| Compound | Space group | Case | Functional | Remark | Log10 of the vacancies per host atom needed to trap half of the I (100 °C) | Log10 of the vacancies per host atom needed to trap half of the I (400 °C) | Log10 of the vacancies per host atom needed to trap half of the I (800 °C) |
|---|---|---|---|---|---|---|---|
| dititanium nitride | P4$_2$/mnm | I at a vacancy trap on the Ti sublattice | RPBE on rescaled r²SCAN geometries | not checked against measurements; the lowest interstitial has a host atom off its site, which may take a high barrier to reach; in the undisturbed crystal it would dissolve less, bind to vacancies more strongly and perhaps move faster; the small cell strains the interstitial, raising its energy | -70.3 | -39.2 | -24.8 |